First-principles data

compound; system; functional; remark; result
the reaction cyclo[C(CHCH)CHCHCHCHCH]* + O* → cyclo[C(CHCH)CCHCHCHCH]* + OH* on Ru(10-15); -; harmonic transition-state theory on RPBE//rev-vdW-DF2; -; "log10 of the forward rate constant in s⁻¹ (200 °C, per site at unit coverages) -6.4; log10 of the forward rate constant in s⁻¹ (300 °C, per site at unit coverages) -2.9; log10 of the forward rate constant in s⁻¹ (400 °C, per site at unit coverages) -0.5; log10 of the backward rate constant in s⁻¹ (300 °C, per site at unit coverages) 0.9"
the reaction MoH2Cp2* → MoH2(Cp)* + (Cp)* on Mo(110) precovered with 1.1 (Cp) per nm²; 1.75 nm² cell; harmonic transition-state theory on RPBE//rev-vdW-DF2; "it may split as it lands; the barrier may be far too high, as the path may not begin at the reactant's lowest pose; may be too fast, as any rise to the separated fragments isn't counted"; "log10 of the forward rate constant in s⁻¹ (200 °C) 9.6; log10 of the forward rate constant in s⁻¹ (300 °C) 10.2; log10 of the forward rate constant in s⁻¹ (400 °C) 10.7"